Computed values

With RPBE//rev-vdW-DF2, we obtain for TiCl4 adsorbed on Al-terminated γ-TiAl(110) (remark: the same calculation in rev-vdW-DF2 missed its lab check on binding energies) a harmonic free energy of adsorption at 10 Pa (200 °C) of 0.08 eV, a harmonic free energy of adsorption at 10 Pa (300 °C) of 0.34 eV and a harmonic free energy of adsorption at 10 Pa (400 °C) of 0.61 eV.
With RPBE//rev-vdW-DF2, we obtain for CH2CHC(O)CHCHCHCH(a) → CH2CHC(O)CHCHCHC(a) + H(a) on the Ni(111) facet (remark: not checked against measurements; close to its periodic image, so may depend on the cell's size) a reaction energy (each species adsorbed separately) of 0.03 eV.
Calculations on bis(acetylacetonato)dicarbonylruthenium adsorbed on AlN(0001) with 3/4 ML NH2 and 1/4 ML NH3 on the top-layer Al atoms (1.00 nm² cell) with transition-state theory on rev-vdW-DF2//r2SCAN+rVV10 (remark: not checked against measurements; crowded by its periodic images; the polar slab has an unscreened field) yield a log10 of the rate constant of molecular desorption in s⁻¹ (150 °C) of 12.8.
Calculations on the gas-phase reaction Ir(mmp)3 → Ir(mmp)2 + mmp (mmp: 1-methoxy-2-methyl-2-propoxo) with ωB97M(2)//PBE0-D3(BJ) (remark: not checked against measurements) yield a bond dissociation enthalpy at 298 K of 256.6 kJ/mol.
Calculations on a surface Zn atom (bonded to 3 O, and to O of the adsorbate; 1.4 Å below the adsorbate-free surface's top heavy atom) beside the adsorbed product of the step O-GaEt2* + H2O → O-GaEt(OH)* + C2H6 (earlier: GaEt3 binds at O-H and loses Et as C2H6) on hydroxyl-terminated wurtzite ZnO(0001) with bridging OH at a surface density of 5.6 nm⁻² (coverage 0.92 per nm²) with PBEsol ΔSCF on r2SCAN+rVV10 geometries (remark: its lab check passed, but had no case like this; the slab has an unscreened polarization field; the slab's own field lowers the top's lines by roughly 0.2 eV against the substrate's; the product may have lower forms) yield a core-level Zn 2p3/2 binding-energy shift (relative to the substrate's own line) of -0.10 eV.
Calculations on the reaction O-[C4H12NSi]* + Ru(EtCp)(dmpd) → O-Ru(EtCp)* + [C4H12NSi]dmpd (Ru(EtCp)(dmpd) = (2,4-dimethylpentadienyl)(ethylcyclopentadienyl)ruthenium) at a full inhibitor layer of bis(dimethylamino)dimethylsilane (bound by SiMe2(NMe2)2 + H* → SiC4H12N* + C2H7N; 2.1 per nm²), less one molecule per cell, on OH-terminated amorphous SiO2 (4.1 OH nm⁻²) (1.45 nm² cell, gas at 10 Pa) with transition-state theory on ωB97M-V//r2SCAN+rVV10 (remark: not checked against measurements; from a constrained structure, not a true saddle; one patch of a glass that a learned potential made; the final products' energy is unknown; the reference layer relaxed to a lower form; the slab has a lower form; with estimated vibrations) yield a log10 of the net rate per site in s⁻¹, ignoring competing reactions (150 °C) of -35.3, a log10 of the net rate per site in s⁻¹, ignoring competing reactions (250 °C) of -28.9 and a log10 of the net rate per site in s⁻¹, ignoring competing reactions (350 °C) of -24.5.
With HSE06 (relaxed in HSE06), we obtain for an interstitial O2 molecule in amorphous In2O3 (remark: a learned potential made the glass; not checked against measurements, and a related check on crystals missed) a standard deviation over sites beside voids of the effective correlation energy U of 0.56 eV.
With PBEsol on r2SCAN+rVV10 geometries, we obtain for a zero-bias MIM junction of FE Hf0.5Zr0.5O2(001) (Pca2_1) with W(110) on both sides (8 cation planes thick, ordered alloy, bcc W strained to fit the film, abrupt single-domain model, polarization counted from cubic fluorite, with La in place of all the outermost cations and 1/2 O removed for each outermost cation at its top interface, polarized toward the top interface) (remark: not checked against measurements) a shift of the top interface's electron barrier from the stoichiometric interface's of -0.28 eV.
With rev-vdW-DF2 on r2SCAN+rVV10 geometries, we obtain for the reaction Si-N + HCl → Si-Cl + H-N of one molecule with one Si-N bond in amorphous SiOCN with 11 at.% H (Si40O40N18C10H14 model) (lowest found in a search over such bonds) (remark: barely checked against measurements; the glass is a bond-switching model; probably about 0.2 eV too low, to judge by coupled cluster on molecules; the attacked bond doesn't fully break) a transition-state energy (relative to the free gas and the empty glass) of -0.46 eV.
Calculations on gaseous BCl3(py) (name: trichloro(pyridine)boron) with ωB97M-V without VV10//ωB97X-D3(BJ) yield a dipole moment of 8.62 D.
Calculations on H_i defect in amorphous Ga-Zn oxide, cation ratio Ga:Zn = 1:2 (156-atom sample no. 1, Fermi level at the conduction band minimum, against ½H2) with DD-PBE0 (remark: a learned potential made the glass; the activation energy is too high, to judge by measurements) yield a lowest formation energy plus long-range migration barrier (charge +1) of 1.32 eV.
With LDA on r2SCAN+rVV10 geometries, we obtain for a wurtzite-type AlN(0001) capacitor with N-terminated NbN(111) electrodes at zero bias (8 cation planes thick, rock-salt NbN strained to fit the film, abrupt single-domain model) (remark: not checked against measurements; an electrode reconstructed) an out-of-plane electric field in the film (negative if it opposes the polarization) of -4.8 MV/cm.
With DFT (r2SCAN), we obtain for the point defect Mo_Al in monoclinic Al3YN4 (Cm) (an ordered alloy, on the 2a site with 4 N neighbours at a mean 1.95 Å) a Bader charge of the Mo atom (defect charge +3) of 2.25 e, a Bader charge of the Mo atom (defect charge +2) of 2.01 e and a Bader charge of the Mo atom (defect charge +1) of 1.77 e.
Calculations on adsorption structure of WCl5 on bare, non-hydroxylated m-HfO2(-111) (coverage 0.76 per nm², intact) with HSE06-D3//r2SCAN+rVV10 (remark: not checked against measurements) yield an adsorption energy (negative if bound) of -3.99 eV.
With rev-vdW-DF2, we obtain for gaseous C9H21O3Sb (SMILES CC(C)[O][Sb]([O]C(C)C)[O]C(C)C) (from the crystal with space group Pbca, 8 formula units per primitive cell) a dipole moment of 1.10 D and a mean Sb-O bond length of 1.985 Å.
Calculations on the reaction Co(tmeda)Cl2* + Si* → Co(tmeda)Cl* + SiCl* on Si-terminated CoSi2(111) (tmeda: tetramethylethylenediamine) with RPBE//rev-vdW-DF2 (remark: only an estimate, as no saddle converged) yield an activation barrier from the separately adsorbed reactants of 0.64 eV.
Calculations on the gas-phase dissociative electron attachment e⁻ + GaF2(NH2) → GaF(NH2) + F⁻ with ωB97M-V//ωB97X-D3(BJ) (remark: not checked against measurements) yield a thermochemical threshold energy at 0 K of 2.05 eV.
Calculations on cleavage of hydrogen from surface-bound NH2, with NH and H both staying adsorbed, on C54-TiSi2(111) terminated by silicon with r2SCAN+rVV10//rev-vdW-DF2 (remark: not checked against measurements) yield a reaction energy (each species adsorbed separately) of 0.09 eV.
With ωB97X-D3(BJ), we obtain for the activated complex in the gas-phase reaction between Si(OCH3)3(CH2CH2CH3) and SiH(OSiH3)3 yielding SiH(OCH3)2(CH2CH2CH3) and Si(OCH3)(OSiH3)3 (singlet path; second reactant: a molecular model of a hydride; surface modeled: silica) a Si-O distance (breaking bond) of 1.97 Å, a Si-O Mayer bond order (breaking bond) of 0.46, a Si-H distance (breaking bond) of 1.83 Å, a Si-H Mayer bond order (breaking bond) of 0.29, a Si-H distance (forming bond) of 1.60 Å and a Si-H Mayer bond order (forming bond) of 0.59.
With r2SCAN+rVV10, we obtain for a free-standing (101) film of 8 cation layers cut from polar orthorhombic (Pca21) Hf0.5Zr0.5O2 (polar axis c, Hf and Zr in alternate planes, with 2 × (OH⁻ added on the positive face and H⁺ added on the negative face) per 37 Å² cell) (remark: not checked against measurements; it may have no barrier to the lower form; only metastable) a change from the bulk in the spacing between cation layers 7 and 8 (counted from the polarization's positive face) of -5.3 %.
Calculations on atomic Cl adsorbed on diamond(111), with one H on each top C atom (coverage 1.14 per nm²) with r2SCAN+rVV10 (remark: the gap nearly closes, so it's sensitive to the cell and method) yield a net Bader charge on the adsorbate of -0.54 e, a vacuum level shift on adsorption of 2.25 eV and a magnitude of the adsorbate's Hirshfeld spin moment of 0.37 μB.
With rev-vdW-DF2, we obtain for an ordered monolayer of the alkyne C10H18 (R-C≡CH → RCC* + ½ H2, R = octyl) on clean Cu(100) single-crystal surface (5.26 molecules per nm², 2 per cell) (remark: not checked against measurements) a reaction energy per molecule (from the uncoated surface and the gas, negative if favourable) of -1.61 eV, a reaction energy per area (from the uncoated surface and the gas, negative if favourable) of -8.5 eV/nm² and a work function of the uncoated surface of 4.81 eV.
Calculations on the gas-phase dissociation Hf(tBu)Cl3 → HfCl3 + tBu with ωB97M-V//ωB97X-D3(BJ) (remark: not checked against measurements) yield a bond dissociation energy at 0 K of 2.99 eV.
Calculations on the reaction Mg* + 2 Cl* + Hacac(g) → Mg vacancy + MgCl(acac)(g) + HCl(g) at a top Mg atom (originally bonded to 5 Cl) on MgCl2 (10-14) (1.56 nm² cell) with RPBE//r2SCAN+rVV10 (remark: r2SCAN+rVV10 missed its lab check on which materials etch) yield an overall reaction energy per atom removed of 1.46 eV.